Simulation summary

- C_O defect near the interface between amorphous Al₂O₃ and the amorphous InGaZn₄O₇ beneath it, 6.6 Å deep in a-InGaZn₄O₇, measured from interface 1: DFT-HSE06 (remark: one site in one model; one charge is only metastable; the glass itself may hold the carrier; includes a wider rearrangement of the stack; this method missed its lab check) thermodynamic charge-state transition energy (+2/-2) measured from the valence band top of amorphous InGaZn₄O₇ 2.66 eV, thermodynamic charge-state transition energy (0/-1) measured from the valence band top of amorphous InGaZn₄O₇ 2.80 eV